wurtzite AlN (space group #186), silicon–magnesium defect pair (Si_Al–Mg_Al), charge +1, spin 1/2, about C1 symmetry, nucleus: N with 3 Al at 1.90 to 1.91 Å and 1 Mg at 2.24 Å, with the most spin / r²SCAN on HSE06 geometries / ¹⁴N quadrupole coupling constant e²qQ/h 4.16 MHz / Voronoi spin population of the atom 0.540 electrons
wurtzite GaN (space group #186), rhenium replacing gallium (Re_Ga), charge +3, spin 1/2, about Cs symmetry, nucleus: N with 1 Re at 1.86 Å and 3 Ga at 2.06 to 2.14 Å, 1.86 Å from the atom with the most spin / DD-PBE0 on HSE06 geometries (remark: the sign means little, as η is near 1) / ¹⁴N quadrupole coupling constant e²qQ/h -0.49 MHz
c-BN, vacancy–carbon defect pair (V_B–C_N), charge -1, spin 1/2, about Cs symmetry, nucleus: N with 3 B at 1.48 to 1.50 Å, 2.76 Å from the atom with the most spin / r²SCAN on HSE06 geometries / ¹⁴N quadrupole coupling constant e²qQ/h -2.30 MHz / Voronoi spin population of the atom -0.051 electrons